Simulation summary

reaction Al(C₂H₅)₃* → Al(C₂H₅)₂* + C₂H₅* on Al/Sc-terminated Al₃Sc(111) precovered with 6.9 Cl per nm², supercell area of 1.16 nm²; r2SCAN+rVV10//rev-vdW-DF2 (remark: the same calculation in rev-vdW-DF2 missed its lab check on clean surfaces' barriers; the layer rearranges into a higher form than its reference, and a lower one may exist; any barrier to entering the layer is left out); apparent activation barrier, referenced to the gas-phase reactant: -0.59 eV
the reaction Mo(PhMe)2* → Mo(PhMe)* + PhMe* on Mo(110) precovered with 1.1 PhMe per nm², 1.75 nm² cell; RPBE//rev-vdW-DF2 (remark: the barrier may be far too high, as the path may not begin at the reactant's lowest pose; the path may rise further; any barrier to entering the layer is left out; only an estimate, as no saddle converged); apparent activation barrier, referenced to the gas-phase reactant: 1.43 eV
dissociation of SiCl₄* into SiCl₃* and Cl* on the Si-terminated NiSi₂(111) surface precovered with 15.6 Si atoms/nm², supercell area of 1.15 nm²; RPBE//rev-vdW-DF2; apparent activation barrier, referenced to the gas-phase reactant: 1.27 eV; transition-state energy relative to that on the clean surface, both referenced to the gas phase: 0.00 eV
the reaction AlH(CH3)2* → Al(CH3)2* + H* on Al-terminated γ-TiAl(110) precovered with 8.8 Cl per nm², 1.37 nm² cell; rev-vdW-DF2 (remark: this method missed its lab check on clean surfaces' barriers; the layer has a lower arrangement that the search missed; the surface itself rearranges; counts from the reactant's rearranged layer; the top may be too high, as its layer is in a higher form than the reactant's; the search may have missed a lower arrangement of the layer; may include a further rebuilding of the surface; the layer is metastable; any barrier to entering the layer is left out); apparent activation barrier, referenced to the gas-phase reactant: -0.88 eV
the reaction N2H4* → 2 NH2* on Rh(211) precovered with 1.7 (EtCp) per nm², 1.78 nm² cell; rev-vdW-DF2 (remark: this method missed its lab check on clean surfaces' barriers; any barrier to entering the layer is left out); apparent activation barrier, referenced to the gas-phase reactant: -1.17 eV
the reaction Al(CH3CH(CH2)CH3)2(Cp)* → Al(CH3CH(CH2)CH3)2* + (Cp)* on Al-terminated NiAl(100); r2SCAN+rVV10//rev-vdW-DF2 (remark: the same calculation in rev-vdW-DF2 missed its lab check; the barrier may be far too high, as the path may not begin at the reactant's lowest pose; the path may not begin at the reactant's pose); apparent activation barrier, referenced to the gas-phase reactant: -1.68 eV
reaction CH₃CH(CH₃)OH* → CH₃CH(CH₂)OH* + H* on Ru(0001) precovered with 1.3 hfac per nm², 1.59 nm² cell, hfac: hexafluoroacetylacetonate; r2SCAN+rVV10//rev-vdW-DF2 (remark: the same calculation in rev-vdW-DF2 missed its lab check on clean surfaces' barriers; any barrier to entering the layer is left out); apparent activation barrier, referenced to the gas-phase reactant: -0.98 eV
reaction Ru(chd)(CO)3* → Ru(chd)(CO)2* + CO* on Al-terminated RuAl(100) precovered with 4.3 C2H5 per nm², 1.61 nm² cell, chd: 1,3-cyclohexadiene; RPBE//rev-vdW-DF2 (remark: the saddle has no imaginary mode on a rigid slab; DFT didn't follow the whole path); apparent activation barrier, referenced to the gas-phase reactant: 3.98 eV; transition-state energy relative to that on the clean surface, both referenced to the gas phase: 3.06 eV
the reaction Ni(CH2CHCH2)(Cp)* → Ni(CH2CHCH)(Cp)* + H* on Ni-terminated δ-Ni2Si(100) (axes b < a < c) precovered with 3.8 Cl per nm², 1.05 nm² cell; rev-vdW-DF2 (remark: this method missed its lab check on clean surfaces' barriers; the barrier may be too high, as the path starts above the reactants' lowest state; the layer rearranges into a higher form than its reference, and a lower one may exist); apparent activation barrier, referenced to the gas-phase reactant: -1.81 eV
elementary step SiH₃CH₃* → SiH₂CH₃* + H* on TaSi₂(101̄2) (Si termination) with CH₃ pre-adsorbed at 7.9 per nm², supercell area of 1.53 nm²; optB88-vdW//rev-vdW-DF2 (remark: the same calculation in rev-vdW-DF2 missed its lab check on clean surfaces' barriers; the layer has a lower arrangement that the search missed; the surface itself rearranges; counts from the reactant's rearranged layer; the top may be too high, as its layer is in a higher form than the reactant's; only an estimate, as no saddle converged); apparent activation barrier, referenced to the gas-phase reactant: 0.08 eV; transition-state energy relative to that on the clean surface, both referenced to the gas phase: 0.67 eV
reaction SiH₂Cl₂* → SiHCl₂* + H* on Si-terminated MnP-type RhSi(011) (axes b < a < c) precovered with 10.1 F per nm², supercell area of 1.58 nm²; optB88-vdW//rev-vdW-DF2 (remark: the same calculation in rev-vdW-DF2 missed its lab check on clean surfaces' barriers; the layer has a lower arrangement that the search missed; the surface itself rearranges; counts from the reactant's rearranged layer; may include a further rebuilding of the surface; any barrier to entering the layer is left out); apparent activation barrier, referenced to the gas-phase reactant: -0.42 eV
SiH₃N(CH₃)₂* → N(CH₃)₂* + SiH₃* on tetragonal MoSi₂(112) (Si-terminated) with 14.5 F/nm² preadsorbed, supercell area of 1.24 nm²; rev-vdW-DF2 (remark: this method missed its lab check on clean surfaces' barriers; the layer has a lower arrangement that the search missed; the barrier may be too high, as the path starts above the reactants' lowest state; the surface itself rearranges; the layer rearranges into a higher form than its reference, and a lower one may exist; may include a further rebuilding of the surface); apparent activation barrier, referenced to the gas-phase reactant: 2.04 eV; transition-state energy relative to that on the clean surface, both referenced to the gas phase: 2.88 eV
reaction Co(iPr-amd)2* → Co(CH3CH(CH2)NC(CH3)NCH(CH3)CH3)(iPr-amd)* + H* on Co/Si-terminated CoSi(100) precovered with 10.2 H per nm², 1.56 nm² cell, iPr-amd: N,N'-diisopropylacetamidinate; rev-vdW-DF2 (remark: this method missed its lab check on clean surfaces' barriers); apparent activation barrier, referenced to the gas-phase reactant: -1.61 eV
decomposition of *HCOOH to *HCO and *OH on CO-modified Ir(111) (CO coverage 3.9 nm⁻²), supercell area of 1.03 nm²; RPBE//rev-vdW-DF2 (remark: any barrier to entering the layer is left out); apparent activation barrier, referenced to the gas-phase reactant: 1.01 eV
the reaction Al(C2H5)2(hfac)* → Al(C2H5)(hfac)* + C2H5* on Al/Cu-terminated θ-CuAl2(101), hfac: hexafluoroacetylacetonate; RPBE//rev-vdW-DF2 (remark: an earlier saddle may be higher; further bonds break past the saddle); apparent activation barrier, referenced to the gas-phase reactant: 0.56 eV
the reaction SiI3N(C(CH3)(NCH3))(CH3)* → SiI2N(C(CH3)(NCH3))(CH3)* + I* on Co/Si-terminated CoSi2(110); rev-vdW-DF2 (remark: this method missed its lab check; the saddle has no imaginary mode on a rigid slab; DFT didn't follow the whole path); apparent activation barrier, referenced to the gas-phase reactant: -0.97 eV
reaction Ti(CH3)Cl3* → TiCl3* + CH3* on Si-terminated C54-TiSi2(111) precovered with 8.8 CH3 per nm², supercell area of 1.36 nm²; rev-vdW-DF2 (remark: this method missed its lab check on clean surfaces' barriers; the surface itself rearranges; the layer rearranges into a higher form than its reference, and a lower one may exist; may include a further rebuilding of the surface; only an estimate, as no saddle converged); apparent activation barrier, referenced to the gas-phase reactant: 1.92 eV
SiCl₄* → SiCl₃* + Cl* on Ni/Si-terminated NiSi(111) with 2.6 preadsorbed PF₃ per nm², supercell area of 1.16 nm²; RPBE//rev-vdW-DF2; apparent activation barrier, referenced to the gas-phase reactant: 1.81 eV; transition-state energy relative to that on the clean surface, both referenced to the gas phase: 0.76 eV
MoOCl₄* → MoOCl₃* + Cl* on Mo-precovered, Si-terminated Mo₃Si(110) (17.7 Mo/nm²), supercell area of 1.35 nm²; optB88-vdW//rev-vdW-DF2 (remark: the same calculation in rev-vdW-DF2 missed its lab check on clean surfaces' barriers); apparent activation barrier, referenced to the gas-phase reactant: -7.55 eV; transition-state energy relative to that on the clean surface, both referenced to the gas phase: -4.11 eV
SiHCl₃* dissociating into SiCl₃* and H* on Ru/Si-terminated RuSi (CsCl type) (110) precovered with 2.1 trimethylenemethane per square nanometre, 0.97 nm² cell, tmm: trimethylenemethane; RPBE//rev-vdW-DF2 (remark: a lower path may have been missed; any barrier to entering the layer is left out); apparent activation barrier, referenced to the gas-phase reactant: 0.77 eV
reaction AlH2(EtCp)* → AlH2* + (EtCp)* on Al-terminated Ni2Al3(10-11); optB88-vdW//rev-vdW-DF2 (remark: the same calculation in rev-vdW-DF2 missed its lab check); apparent activation barrier, referenced to the gas-phase reactant: -2.03 eV
reaction Al(C₂H₅)₃* → Al(C₂H₅)₂* + C₂H₅* on Al/Co-terminated CoAl(110) precovered with 4.4 C₂H₅ per nm², supercell area of 0.91 nm²; optB88-vdW//rev-vdW-DF2 (remark: the same calculation in rev-vdW-DF2 missed its lab check on clean surfaces' barriers; the layer rearranges into a higher form than its reference, and a lower one may exist; getting through the layer probably has a higher barrier); apparent activation barrier, referenced to the gas-phase reactant: -0.31 eV
the reaction Si3H8* → SiH3SiH2* + SiH3* on Si-terminated NbSi2(10-12) precovered with 7.8 CH3 per nm², 1.53 nm² cell; RPBE//rev-vdW-DF2 (remark: the saddle has no imaginary mode on a rigid slab; the surface itself rearranges; the layer rearranges into a higher form than its reference, and a lower one may exist; may include a further rebuilding of the surface; further bonds break past the saddle); apparent activation barrier, referenced to the gas-phase reactant: 2.24 eV
the reaction HBr* → Br* + H* on Al-terminated Al3Ta(110) precovered with 7.2 Br per nm², 1.4 nm² cell; rev-vdW-DF2 (remark: this method missed its lab check on clean surfaces' barriers; the layer has a lower arrangement that the search missed; the surface itself rearranges; may include a further rebuilding of the surface; any barrier to entering the layer is left out; the saddle is mainly another motion than the bond's breaking); apparent activation barrier, referenced to the gas-phase reactant: 0.07 eV